Calculated properties

Within HSE06, monoclinic GaIn3SbP2As (Cm, monoclinic) (remark: doubtful: it includes the strain energy of another functional's geometry) is found to have an energy of mixing from GaIn3P3As and GaIn3Sb3As in the Pm structure of 32.90 meV/atom.